## triclinic CuWO₄
r2SCAN+U results
bulk modulus: 119 GPa
experiment: bulk modulus 139 GPa

## PrMo6S8 [R-3]
r²SCAN results
bulk modulus: 91 GPa

## Al1 Ga1 Ir1 Li1 [F4̄3m, no. 216]
r²SCAN results
bulk modulus: 147 GPa

## B2 Cs2 F8 Rb2 Te1 [R3̄m, no. 166]
r²SCAN results
bulk modulus: 10 GPa

## Br6 Cl6 Hf1 Mo6 S14 [R3̄m, no. 166]
r2SCAN+D4 results
bulk modulus: 21 GPa

## C2 Ta2 Ti1 [R3̄m, no. 166]
r²SCAN results
bulk modulus: 262 GPa

## Sc3C2 [Fddd]
r²SCAN results
bulk modulus: 105 GPa

## Li2BaBi4O12 [C2/m]
r2SCAN+rVV10 results
bulk modulus: 77 GPa

## LaRu2B2 [Fddd]
r²SCAN results
bulk modulus: 177 GPa

## Li1 N4 Ta1 Ti2 [Pmma, no. 51]
r²SCAN results
bulk modulus: 275 GPa

## Zn4In5Ga3S16 [R-3m]
r²SCAN results
bulk modulus: 82 GPa

## Ge1 Mg3 Nd6 Se14 [P3, no. 143]
r²SCAN results
bulk modulus: 49 GPa